Simulation summary

compound	space group	case	theory	remark	result
triclinic Ta3Mo	P-1, #2	-	AM05	-	electronic density of states near the Fermi level (within about 0.4 eV) 1.035 states/eV per atom
orthorhombic Ge3Si3C2	Pmm2, #25	neutral silicon vacancy (V_Si) (site 2 of 3), 32-atom supercell	DFT (PBEsol)	-	electronic density of states near the Fermi level (within about 0.4 eV) 0.144 states/eV per atom
tetragonal HgFeC4N4S4	I-4, #82	neutral carbon-on-nitrogen antisite defect (C_N), 28-atom supercell	DFT (PBEsol)	-	electronic density of states near the Fermi level (within about 0.4 eV) 0.191 states/eV per atom; electron spin polarization in an energy window around EF -90.02 %; net spin magnetic moment per cell 9 μB; maximum site-projected spin moment 3.221 μB
NbWTi2O8	Pmmm	-	MS-B86bl	-	electronic density of states near the Fermi level (within about 0.4 eV) 0.531 states/eV per atom
monoclinic La3Rh18Ga2Si10	C2, #5	dopant pair: middle	rev-vdW-DF2	-	electronic density of states near the Fermi level (within about 0.4 eV) 0.389 states/eV per atom
D024 ZrPt3	-	-	DFT (PBEsol)	-	electronic density of states near the Fermi level (within about 0.4 eV) 0.212 states/eV per atom
orthorhombic Y4Pd3Cu	Pmm2, #25	lanthanum replacing yttrium (La_Y) (next to 7 Pd), site fraction 1/16	HSE06 hybrid DFT	-	electronic density of states near the Fermi level (within about 0.4 eV) 0.538 states/eV per atom
cubic La6Pd12PtZn4	Im-3m, #229	dopants far apart	TM	-	electronic density of states near the Fermi level (within about 0.4 eV) 0.398 states/eV per atom
delta′-dititanium nitride	I4_1/amd, #141	niobium replacing titanium (Nb_Ti), site fraction 1/20	HISS	-	electronic density of states near the Fermi level (within about 0.4 eV) 0.300 states/eV per atom
TiMo6Co	C2/m	neutral Mo vacancy (next to 2 Co, 10 Mo and 2 Ti), 24-atom cell	DFT (PBEsol)	-	electronic density of states near the Fermi level (within about 0.4 eV) 0.977 states/eV per atom; electron spin polarization in an energy window around EF -0.65 %; net spin magnetic moment per cell 3.929 μB; maximum site-projected spin moment 1.294 μB
tetragonal Zr4AuIn3	P4/mmm, #123	neutral indium vacancy (V_In) (site 1 of 2), 32-atom supercell	DFT (PBEsol)	-	electronic density of states near the Fermi level (within about 0.4 eV) 0.742 states/eV per atom
orthorhombic PtNiCuRu	Imm2, #44	-	WC	doubtful	electronic density of states near the Fermi level (within about 0.4 eV) 1.353 states/eV per atom
monoclinic Sc2CuSe	P2_1/m, #11	-	DFT (PBEsol)	doubtful: it relaxed to a cell whose proportions differ from the given one's by over 8%	electronic density of states near the Fermi level (within about 0.4 eV) 0.696 states/eV per atom
Sc4RuCu2Zn	R-3m	neutral Cu-on-Ru antisite, 32-atom cell	r²SCAN+rVV10	-	electronic density of states near the Fermi level (within about 0.4 eV) 0.643 states/eV per atom
T2-Ta5B2Si	-	neutral interstitial boron (B_i), 32-atom supercell	r²SCAN+SOC	-	electronic density of states near the Fermi level (within about 0.4 eV) 0.278 states/eV per atom
hexagonal Nb4B2SnAs	P-6m2, #187	tantalum replacing niobium (Ta_Nb) (site 1 of 2), site fraction 1/16	r²SCAN+SOC	-	electronic density of states near the Fermi level (within about 0.4 eV) 0.338 states/eV per atom